{"formula": "Y_Hf point defect close to the interface of amorphous HfO2 on amorphous InGaZn4O7", "case": "0.7 Å into the amorphous HfO2 from interface 1, at a site bonded to 5 O", "xc": "TASK", "remark": "one site in one model; shallow levels aren't counted", "stable charge with the Fermi level at the VBM of amorphous InGaZn4O7 [e]": 1, "stable charge with the Fermi level at the CBM of amorphous InGaZn4O7 [e]": -1}